First-principles data

Formula  System  Functional  Remark  Si 2p CLS vs. mean BE inside the Si [eV]  Si 2p XPS shift (initial-state part, referenced to the average peak position inside the Si) [eV]  Core-hole screening contribution to the Si 2p shift with respect to the average line inside the elemental silicon [eV]
SiO2 film on the Si(110) substrate  Si atom (bonded to 1 H at 1.46 Å and 3 O at 1.60 to 1.63 Å; 4.3 Å into the amorphous SiO2 from the interface) in a stack  PBEsol ΔSCF on HSE06 geometries  atoms' shifts narrowly missed their lab check; one small model of the interface; the frozen core made Si's shifts 12% too large in test molecules; includes this model's interface dipole  2.89  0.63  2.26